| crystal | space group | system | method | remark | result |
|---|---|---|---|---|---|
| Dy2S4Zn | Pnma | dysprosium self-interstitial | r²SCAN with HSE06 band edges | further charges may be stable | non-4f unpaired-electron count for net charge +3 0.00; non-4f unpaired-electron count for net charge +2 1; non-4f unpaired-electron count for net charge +1 0.00 |
| BeSe2Zn | I-42d | lithium incorporated on the zinc sublattice, in the growth regime where the defect forms most readily | r²SCAN with HSE06 band edges | further charges may be stable | energy of defect formation with the Fermi level at the gap centre -0.48 eV |